DFT results

GaSb (F-43m) with 6.25% of the Sb atoms replaced by S (1.1×10²¹ cm⁻³), neutral dopants in a periodic supercell, lattice constants fixed at the undoped r2SCAN+rVV10 values, without SOC
functional: LAK on r²SCAN geometries
remark: the same calculation in HSE06 missed its lab check
calculated doped-minus-undoped band gap difference using the host-like band edges: -0.330 eV

crystalline InAlP2 (P-4m2) with 6.8×10²⁰ cm⁻³ of Zn impurities at 6.25% Al-site occupancy, chemically ordered alloy, periodic neutral impurities, r2SCAN lattice of the undoped host, spin-orbit coupling neglected
functional: TASK on r²SCAN geometries
remark: the same calculation in HSE06 missed its lab check; the band edge that is followed isn't the host's outermost in this method
calculated doped-minus-undoped band gap difference using the host-like band edges: -0.020 eV

Si3Ge (P-4m2) with Tl on 1.04% of the Si sites (3.8×10²⁰ cm⁻³), ordered alloy, periodic array of neutral dopants, site beside 2 Si and 2 Ge, at the undoped r2SCAN lattice, site symmetry mm2, no spin-orbit coupling
functional: DFT (r2SCAN)
remark: the same calculation in HSE06 missed its lab check; another form is close in energy, and other methods may prefer it
calculated doped-minus-undoped band gap difference using the host-like band edges: -0.137 eV

2H-MoS2 (P63/mmc) with a substitutional W_Mo density of 7.7×10²⁰ cm⁻³ (4.17% of the Mo sublattice), layered bulk, neutral dopants in a periodic supercell, undoped r2SCAN+rVV10 lattice parameters, without SOC
functional: LAK on r²SCAN+rVV10 geometries
remark: the same calculation in HSE06 missed its lab check
calculated doped-minus-undoped band gap difference using the host-like band edges: 0.001 eV